Calculated properties

Formula  Symmetry  System  Functional  Result
MgGeO₃  -  (110) thin film, roughly 8 angstroms thick  DFT (LDA)  computed bandgap energy 1.94 eV
orthorhombic Ru₂PtGa₃  Cmmm, no. 65  (010)-oriented surface, film thickness 12.7 Å  DFT-PBEsol  E_surf 1.87 J/m^2